DFT results

amorphous SiO<sub>2</sub> with 4.1 OH per 100 Å² of surface, reaction O-[C4H12NSi]* + Hf(NEtMe)4 → O-Hf(NEtMe)3* + [C4H12NSi]NEtMe (Hf(NEtMe)4 = tetrakis(ethylmethylamido)hafnium) at a full inhibitor layer of bis(dimethylamino)dimethylsilane (bound by SiMe2(NMe2)2 + H* → SiC4H12N* + C2H7N; 2.1 per nm²), 1.45 nm² supercell | r²SCAN+rVV10 (remark: an unconfirmed saddle; one patch of a glass that a learned potential made; the slab has a lower form) | Bader partial charge on the reacting O atom in the transition-state structure -1.68 e | Bader partial charge on the reacting Si atom in the transition-state structure 3.04 e | Bader partial charge on the reacting Hf atom in the transition-state structure 2.39 e | Bader partial charge on the reacting N atom in the transition-state structure -1.23 e